DFT results

Calculations on h-BN-type MgO (+1.5% [0001] uniaxial strain) with DFT-PBE yield an energy relative to the unstrained structure of 1.414 meV/atom and an applied uniaxial stress (σ > 0 for tension) of 2.765 GPa.
With DFT-PBEsol, we obtain for cubic BaSnO3 (-1.5% [110] uniaxial strain) a density of 7.259 g/cc, a mean NN distance of 2.218 Å, a shortest O nearest-neighbour distance of 2.050 Å, a longest O–X distance (X = first-shell neighbor) of 2.069 Å and an average Poisson strain of 0.364 %. Measurements on unstrained BaSnO3 (cubic, Pm-3m) find a density of 7.24 g/cm³ (298 K).
With SevenNet-0 (machine-learned potential), we obtain for HfZr3O8 [Amm2] (-2% biaxial strain in the (001) plane) an atomic volume of 11.3 Å3/atom.
Calculations on Hg2ZnSSe2 [Cm] with Stillinger-Weber (force field) yield an isotropic shear modulus μ (Hill approximation) of 23.44 GPa, a Hill Young's modulus EH of 62.50 GPa, a ν (Hill average) of 0.333, a longitudinal wave velocity of the polycrystalline aggregate of 3.607 km/s, a transverse sound velocity vt of the polycrystalline aggregate of 1.804 km/s and an elastic Debye temperature θD of 205.4 K.
With DFT-r2SCAN, we obtain for perovskite-type GdRh3B (-1.2% [001] uniaxial strain) a DOS near EF (about ±0.2 eV) of 0.481 states/eV per atom, a spin polarization near the Fermi level of 13.86 % and a highest spin moment of any atom of 6.832 μB.
Calculations on InAlNSb [R3m] with DFT-PBEsol yield a DOS near EF (about ±0.2 eV) of 0.242 states/eV per atom.
Calculations on LaYAl2O6 [R32] with DFT-HSE06 yield a calculated Eg of 6.21 eV.
With DFT-HSE06, we obtain for SbS2 [C2/c] a calculated Eg of 0.99 eV.
With DFT (LDA), we obtain for VSn2S2Se4 [Cm] a DOS near EF (about ±0.2 eV) of 0.569 states/eV per atom, a spin polarization near the Fermi level of 49.63 % and a highest spin moment of any atom of 0.854 μB.
Calculations on GaAl5P3As3 [P3m1] with PBEsol+D3(BJ) yield a calculated Eg of 1.17 eV.
With rev-vdW-DF2, we obtain for Pb2ZnSe3 [I4/mmm] (remark: doubtful) a DOS near EF (about ±0.2 eV) of 0.052 states/eV per atom.
With PET-MAD-S 1.6+D3(BJ) (machine-learned potential), we obtain for Ti2Sn3S10 [C2/m] (+2.25% [010] uniaxial strain) an atomic volume of 21.8 Å3/atom.